Calculations on an O atom (bonded to 4 In; 2.82 Å from the defect) at an O vacancy holding one H (charge +1; as H on metal; the missing O was bonded to 3 In; nearest metals In at 2.2 Å, In at 2.2 Å, In at 3.0 Å, Zn at 3.2 Å and In at 3.7 Å) in amorphous InGaZnO4 of low density (4.75 g/cm³) with r²SCAN (remark: not checked against measurements; a learned potential made the glass; without the cell's charged background, about 0.2 eV higher per unit of positive charge; with the core hole its sign may differ) yield an initial-state O 1s core-level binding energy shift relative to the O average in the defect-free film of 0.41 eV and an O 1s binding energy shift without final-state effects, relative to the same atom in the absence of the defect of 0.29 eV.